We ran r2SCAN on ordered Ga0.625Al0.375P [#38] (-3% strain along the [001] axis, no transverse cell relaxation) and found that its calculated lowest direct band-gap energy E_dir is 1.612 eV.

We ran GLLB-SC on SiSn [I-4] (+0.8% biaxial strain in the (001) plane) and found that its calculated lowest direct band-gap energy E_dir is 1.315 eV.

When GaB2As3 [#186] is calculated with LDA (remark: doubtful: the gap is so narrow that the bands may be crossed or inverted), the calculated lowest direct band-gap energy E_dir is 0.395 eV.

We ran PBEsol on CsGeO6Cl [#149] (-1.6% uniaxial deformation along [11-20]) and found that its calculated lowest direct band-gap energy E_dir is 2.010 eV.